| compound | symmetry | case | method | remark | result |
|---|---|---|---|---|---|
| ScGaSb2Te6 | R3m, No. 160 | - | rSCAN | doubtful | mean density of states in a window of roughly ±0.2 eV centred on EF 0.247 states/eV per atom |
| WPtGe | P4/nmm, No. 129 | - | LAK | doubtful: it includes the strain energy of another functional's geometry | formation enthalpy 0.13 eV atom⁻¹ |
| MgAcGeBr | R-3m, No. 166 | - | rVV10 | - | calculated VBM–CBM gap 0.83 eV |
| Pd6In3Hf2Ga | Cmmm, No. 65 | - | HSE06 hybrid DFT | - | mean density of states in a window of roughly ±0.4 eV centred on EF 0.275 states/eV per atom; maximum phonon frequency at Γ (simulation cell) 173.5 cm-1; ΔE_mix vs. P4/mmm Pd2InHf and P4/mmm Pd2InGa -16.68 meV per atom |
| TiIr4 | I4/m, No. 87 | - | PBEsol+DMFT | - | largest paramagnetic-state d-shell local moment at long times 0.050 Bohr magnetons; largest instantaneous d-shell moment m_inst 1.557 Bohr magnetons; m*/m_band 1.024 |
| ordered Ga0.5Al0.5As | Pmc21, No. 26 | - | SCAN | - | calculated smallest valence-to-conduction band gap at the same k-point 1.369 eV |
| Mo2NbRu2Cu | P4mm, No. 99 | - | DFT (PBEsol) | - | polycrystalline Poisson's ratio ν (Hill average) 0.333; polycrystalline P-wave velocity 5.925 km/s; aggregate shear-wave velocity VS 2.965 km/s; Debye temperature from elastic constants 406.8 K |
| Mo2RuAl | P4mm, No. 99 | - | HSE06 hybrid DFT | doubtful: it includes the strain energy of another functional's geometry | formation enthalpy -0.19 eV atom⁻¹ |
| ordered Cd0.4Zn0.6O | Cm, No. 8 | +2.4% strain along [100], no Poisson relaxation | HSE06 hybrid DFT | without LO-TO splitting | highest optical phonon frequency at Γ 528 cm-1 |
| Zn6TiO8 | Fm-3m, No. 225 | - | DFT (PBEsol) | - | hole effective mass mh* harmonically averaged over directions 0.857 mₑ; polycrystalline shear modulus in the Voigt-Reuss-Hill approximation 55.59 GPa; Young's modulus (Voigt–Reuss–Hill average) 149.4 GPa; elastic constant C11 215.5 GPa; elastic constant C12 132.1 GPa |
| Zr3N2 | R-3m, No. 166 | +2.4% strain applied along the [1-100] axis | HSEsol | - | mean density of states in a window of roughly ±0.2 eV centred on EF 0.315 states/eV per atom; elastic strain energy 8.818 meV per atom; uniaxial stress (+ tensile, − compressive) 8.242 GPa |
| La3Al | I4/mmm, No. 139 | - | BEEF-vdW | - | formation enthalpy -0.17 eV atom⁻¹ |